r2SCANh gives Mg2CdSe3 [Cc, no. 9] an ε∞ of 4.68, a wavenumber of the lowest optical phonon at the Γ point of 44 cm^-1 and a maximum zone-center phonon frequency with LO-TO splitting of 326 cm^-1.
r2SCAN predicts that PbNd2Si2Se8 [C2/c, no. 15] has an ε∞ of 7.28.
r2SCANh gives potassium tetrabromoindate [Pnna, no. 52] an ε∞ of 2.84, a wavenumber of the lowest optical phonon at the Γ point of 18 cm^-1 and a maximum zone-center phonon frequency with LO-TO splitting of 253 cm^-1.
HSE06, on the structure from r2SCAN+U predicts that stoiberite (Cu5V2O10) has an ε∞ of 4.59.
HSE06 predicts that sodium indium tungstate [P2/c, no. 13] has an ε∞ of 3.75, a wavenumber of the lowest optical phonon at the Γ point of 57 cm^-1 and a maximum zone-center phonon frequency with LO-TO splitting of 1019 cm^-1.
HSE06 gives strontium orthogermanate [P21/c, no. 14] an ε∞ of 3.10, a wavenumber of the lowest optical phonon at the Γ point of 66 cm^-1 and a maximum zone-center phonon frequency with LO-TO splitting of 850 cm^-1.
HSE06, on the structure from r2SCAN+rVV10 predicts that Zn3MnSe4 [P-43m] has an ε∞ of 5.87.
PBE0 gives PbZrO4 [I41/a] an ε∞ of 5.24, a wavenumber of the lowest optical phonon at the Γ point of 37 cm^-1 and a maximum zone-center phonon frequency with LO-TO splitting of 693 cm^-1.